Q: What does rev-vdW-DF2 give for Pd8SnAs2(100) (No. 2) (8.9 Å thick film) (remark: doubtful: it includes the strain energy of another functional's geometry)?
A: The surface energy is 1.29 J/m2.

Task: estimate the AM05 result for the (110) surface of MnPd2In (Fm-3m) (4.5 Å film) (remark: doubtful: it includes the strain energy of another functional's geometry).
Answer: surface energy 1.41 J/m2

Q: What does DFT-HSE06 give for Rh2Pd(100) (No. 139) (5.4 Å thick film) (remark: doubtful: it includes the strain energy of another functional's geometry)?
A: The surface energy is 2.26 J/m2.

Task: estimate the DFT-r2SCAN result for FeGeOS(010) (No. 19) (7.2 Å thick film) (remark: doubtful: it includes the strain energy of another functional's geometry).
Answer: surface energy 0.38 J/m2

Task: estimate the HISS result for the (100) surface of Ti3TaW4 (Cmm2) (4.7 Å film) (remark: doubtful: it includes the strain energy of another functional's geometry).
Answer: surface energy 3.08 J/m2

Task: estimate the DFT (LDA) result for Ru2AuAl3(110) (No. 123) (4.3 Å thick film) (remark: doubtful: it includes the strain energy of another functional's geometry).
Answer: surface energy 2.19 J/m2

Task: estimate the DFT-PBEsol result for PtAuSn4(101) (No. 123) (11.4 Å thick film).
Answer: surface energy 0.54 J/m2

Q: What does DFT-PBEsol give for BaMnIrAs2(100) (No. 119) (3.9 Å thick film) (remark: not the ground state)?
A: The surface energy is 1.03 J/m2.